DFT results

rev-vdW-DF2 gives CH₂CCH(a) → CHCCH(a) + H(a) on NiSi(111)-Ni/Si a C-H distance in the transition state (breaking bond) of 1.67 Å, a magnitude of the transition state's imaginary frequency (rigid slab) of 988 cm-1, a net Bader charge on the adsorbate in the transition state of -2.42 e and a zero-point correction to the forward barrier of -0.18 eV.
r2SCAN ΔSCF on r2SCAN+rVV10 geometries gives a C atom (in C4H4S; bonded to H, C and S, and to Al and Ru of the surface) of reacted thiophene (rearranged) on clean RuAl(110) surface (θ = 1.00 nm⁻²) (remark: not checked against measurements; other products may be lower) a core-level C 1s binding-energy shift (relative to C bonded to H, C and S in gaseous thiophene, after adding the adsorbate-free surface's work function) of -1.54 eV, an initial-state part of the C 1s shift (relative to C bonded to H, C and S in gaseous thiophene, after adding the adsorbate-free surface's work function) of 1.68 eV and a final-state (screening) part of the C 1s shift (relative to C bonded to H, C and S in gaseous thiophene, after adding the adsorbate-free surface's work function) of -3.22 eV.
transition-state theory on RPBE//r2SCAN+rVV10 predicts that the etch step (*Si)SiF3 + HF(g) + HF(g) → *SiH + HF(g) + SiF4(g) (HF breaking the last Si-Si back bond, with a second HF as the proton's relay; once the site has reacted with 2 HF) on Si(111) with a full layer of H, one on each top Si atom (1.15 nm² slab cell) (remark: r2SCAN+rVV10 missed its lab check on barriers) has a log10 of the rate constant of crossing the barrier in s⁻¹ (from the adsorbed state, 25 °C) of -19.7.
ωB97X-D3(BJ) gives the gas-phase formation of Co(C₂H₅)(CO)₃ and Zn(CH₂CHCH₂)(C₂H₅) from Co(CH₂CHCH₂)(CO)₃ and Zn(C₂H₅)₂ via ligand exchange a Co-C distance (new bond in the first product) of 1.95 Å, a Co-C Mayer bond order (new bond in the first product) of 0.90, a Hirshfeld charge on the Co in the first product of -0.03 e, a Zn-C distance (new bond in the second product) of 1.96 Å, a Zn-C Mayer bond order (new bond in the second product) of 1.02 and a Hirshfeld charge on the Zn in the second product of 0.49 e.
LAK on r2SCAN geometries gives a Ga atom (bonded to 4 O; to 5 O without the defect; 3.86 Å from the defect) at an O vacancy holding one H (charge +1; as H on metal; the missing O was bonded to 3 Ga; nearest metals Ga at 1.7 Å, Ga at 1.9 Å, Ga at 2.1 Å, Ga at 3.3 Å and Ga at 3.4 Å) in a-Ga₂O₃ (remark: such values missed their lab check; a learned potential made the glass) a quadrupole coupling C_Q of ⁷¹Ga of -27.3 MHz.
DFT (r2SCAN) predicts that an O atom (bonded to 1 In and 2 Zn; to 2 In and 2 Zn without the defect; 3.61 Å from the defect) at an O vacancy holding two H (charge 0; as two H on metals; the missing O was bonded to 2 In and 1 Ga; nearest metals Ga at 1.7 Å, In at 2.0 Å, In at 2.4 Å, Ga at 3.3 Å and Zn at 3.8 Å) in amorphous InGaZnO4 of low density (4.75 g/cm³) (remark: such values missed their lab check; a learned potential made the glass) has a quadrupole coupling C_Q of ¹⁷O of 4.60 MHz and a field-gradient asymmetry η of 0.47.
scalar-relativistic PBE0 predicts that an isolated pair of neutral Na and Bi atoms (lowest electronic state found, head-on collision, by centre-of-mass energy) (remark: not checked against measurements; lacks spin-orbit coupling, which matters here) has a distance of closest approach (at 1 eV) of 2.174 Å, a distance of closest approach (at 3 eV) of 1.982 Å, a distance of closest approach (at 10 eV) of 1.651 Å, a distance of closest approach (at 30 eV) of 1.340 Å and a distance of closest approach (at 100 eV) of 1.046 Å.
RPBE on r2SCAN geometries predicts that Ta(Co) in CoSi₂ (cobalt silicide) [Fm3̄m, cubic] (remark: not checked against measurements) has a solution energy (against bulk Ta and bulk Co) of 2.81 eV.
scalar-relativistic ωB97M-V gives an isolated neutral Zn–Te atom pair (zero of energy at infinitely separated atoms, lowest electronic state obtained) (remark: not checked against measurements) an interaction energy (2.2 Å apart) of -0.530 eV and an interaction energy (2.4 Å apart) of -0.691 eV.
PW6B95-D3(BJ)//ωB97X-D3(BJ) gives gas-phase abstraction from Ta(CH₃)₃Cl₂ by SiH₃ to form Ta(CH₃)₃Cl and SiH₃Cl (remark: the same calculation in ωB97M-V missed its lab check on activation energies; part of the path wasn't followed, so the barrier may be higher; strong spin-orbit coupling is left out) a transition-state enthalpy at 298 K (relative to the separated reactants, doublet path) of -23.2 kJ/mol.
hybrid DFT (HSE06) gives vacant O site near the boundary between non-crystalline SiO₂ and non-crystalline InGaZnO₄ (model 2) (a-SiO₂ side, 5.7 Å from interface 2, site with 2 Si nearest neighbors) (remark: one site in one model; not converged with the cell's size; this method missed its lab check) an effective correlation energy U (charge +1) of -0.46 eV.
harmonic transition-state theory on optB88-vdW//rev-vdW-DF2 gives the reaction MoCl2* + H* → MoCl* + HCl* on Si-terminated hexagonal MoSi2(10-11) (remark: the same calculation in rev-vdW-DF2 missed its lab check on barriers; a bond is so stretched that an adsorbate may be little more than its pieces; the saddle is only one stage's, and another may be higher; the path may not begin at the reactant's pose; DFT didn't follow the whole path) a log10 of the forward rate constant in s⁻¹ (200 °C, per site at unit coverages) of 0.2, a log10 of the forward rate constant in s⁻¹ (300 °C, per site at unit coverages) of 2.4 and a log10 of the forward rate constant in s⁻¹ (400 °C, per site at unit coverages) of 4.0.
transition-state theory on r2SCAN+rVV10 gives bis(ethylbenzene)molybdenum adsorbed on a full inhibitor layer of bis(dimethylamino)dimethylsilane (bound by SiMe2(NMe2)2 + H* → SiC4H12N* + C2H7N; 2.1 per nm²), less one molecule per cell, on a-SiO₂ (4.1 OH/nm²) (A = 1.45 nm², P = 10 Pa) (remark: not checked against measurements; one patch of a glass that a learned potential made; the reference layer relaxed to a lower form; the slab has a lower form; with estimated vibrations) a log10 of the equilibrium fractional coverage by the intact molecule, ignoring reactions (250 °C) of -6.6.
r2SCAN with a full core hole gives an O atom (neighbours Zn at 1.87 Å (which has 4 O), Zn at 2.07 Å (4 O), In at 2.10 Å (5 O), Zn at 2.44 Å (5 O); 3.99 Å from the defect) at an O vacancy (charge 0; the missing O was bonded to 1 Ga and 2 Zn; nearest metals Ga at 1.5 Å, Zn at 1.7 Å, Zn at 1.7 Å, Zn at 3.4 Å and Zn at 3.4 Å) in amorphous In-Ga-Zn oxide (In:Ga:Zn = 1:1:4) (1 eV broadening, energy scale calibrated to ZnO's measured peak) (remark: not checked against measurements; a learned potential made the glass) a peak cross-section of the O K-edge absorption (1st of 3 peaks) of 0.77 Mb, a peak cross-section of the O K-edge absorption (2nd of 3 peaks) of 0.88 Mb and a peak cross-section of the O K-edge absorption (3rd of 3 peaks) of 0.71 Mb.
hybrid DFT (HSE06) gives the (B(Si) + N(C)) complex in β-SiC (ground-state structure at each charge state q) (remark: not checked against measurements) a relaxation volume (charge 0) of -7.1 Å³, a slope of the formation energy with tensile biaxial strain in the (001) plane (charge 0) of 137 meV/%, a slope of the formation energy with tensile strain under uniaxial stress along [110] (charge 0, minimum over orientations) of 27 meV/% and a slope of the formation energy with tensile strain under uniaxial stress along [110] (charge 0, maximum over orientations) of 119 meV/%.
r2SCAN+rVV10 predicts that NH2 adsorbed on fluorinated monoclinic HfO2(-111), with 18.3 F per nm² (coverage 0.76 per nm², intact) (remark: the surface is metastable, as it has a lower form; a bond of the surface opens) has a deformation energy of the surface of 0.48 eV, a deformation energy of the adsorbate of 0.03 eV, an interaction energy of the deformed adsorbate and surface of -1.69 eV, a nonlocal dispersion term of the adsorption energy of -0.16 eV, a zero-point energy change on adsorption of 0.14 eV and a highest harmonic wavenumber of the adsorbate of 3532 cm-1.